{"formula": "substrate-free ZrO2 film with a thickness of 6 cation layers, cut parallel to the (001) plane of the polar Pca21 crystal", "case": "polar axis c, in-plane lattice relaxed, with areas as cut, with 1 × (OH⁻ added on the positive face and H⁺ added on the negative face) per 27 Å² cell", "xc": "r²SCAN+rVV10", "remark": "not checked against measurements", "effective coordination number in cation layer 1 (counted from the polarization's positive face)": 5.6, "effective coordination number in cation layer 2 (counted from the polarization's positive face)": 6.8, "effective coordination number in cation layer 3 (counted from the polarization's positive face)": 6.7, "effective coordination number in cation layer 4 (counted from the polarization's positive face)": 6.8, "effective coordination number in cation layer 5 (counted from the polarization's positive face)": 6.6, "effective coordination number in cation layer 6 (counted from the polarization's positive face)": 5.7}
{"formula": "vacuum-separated HfO2 (111) slab containing 5 cation layers and constructed from the monoclinic structure (space group P21/c)", "case": "at +1.5% biaxial strain, bare", "xc": "r²SCAN+rVV10", "remark": "not checked against measurements", "effective coordination number in cation layer 1 (counted from the surface, mean of both faces)": 5.5, "effective coordination number in cation layer 2 (counted from the surface, mean of both faces)": 6.7, "effective coordination number in cation layer 3 (counted from the surface, mean of both faces)": 6.7}
{"formula": "unsupported (110) thin film of I41/amd anatase TiO2 with a thickness of 10 metal-atom layers", "case": "bare", "xc": "r²SCAN+rVV10", "remark": "not checked against measurements", "effective coordination number in cation layer 1 (counted from the surface, mean of both faces)": 4.0, "effective coordination number in cation layer 2 (counted from the surface, mean of both faces)": 5.4, "effective coordination number in cation layer 3 (counted from the surface, mean of both faces)": 5.8, "effective coordination number in cation layer 4 (counted from the surface, mean of both faces)": 5.9, "effective coordination number in cation layer 5 (counted from the surface, mean of both faces)": 5.9}
{"formula": "a free-standing (001) film of 6 cation layers cut from monoclinic (P21/c) Hf0.5Zr0.5O2", "case": "Hf and Zr in alternate planes, bare", "xc": "r²SCAN+rVV10", "remark": "not checked against measurements", "effective coordination number in cation layer 1 (counted from the face with the higher vacuum level)": 4.9, "effective coordination number in cation layer 2 (counted from the face with the higher vacuum level)": 6.3, "effective coordination number in cation layer 3 (counted from the face with the higher vacuum level)": 6.6, "effective coordination number in cation layer 4 (counted from the face with the higher vacuum level)": 6.6, "effective coordination number in cation layer 5 (counted from the face with the higher vacuum level)": 6.3, "effective coordination number in cation layer 6 (counted from the face with the higher vacuum level)": 4.9}
{"formula": "a free-standing (10-10) film of 7 cation layers cut from wurtzite (P63mc) GaN", "case": "bare", "xc": "r²SCAN+rVV10", "remark": "not checked against measurements", "effective coordination number in cation layer 1 (counted from the surface, mean of both faces)": 3.4, "effective coordination number in cation layer 2 (counted from the surface, mean of both faces)": 4.0, "effective coordination number in cation layer 3 (counted from the surface, mean of both faces)": 4.0, "effective coordination number in cation layer 4 (counted from the surface, mean of both faces)": 4.0}
{"formula": "free-standing rutile (P42/mnm) SnO2(100) slab with 5 cation layers", "case": "bare", "xc": "r²SCAN+rVV10", "remark": "not checked against measurements", "effective coordination number in cation layer 1 (counted from the surface, mean of both faces)": 4.9, "effective coordination number in cation layer 2 (counted from the surface, mean of both faces)": 6.0, "effective coordination number in cation layer 3 (counted from the surface, mean of both faces)": 6.0}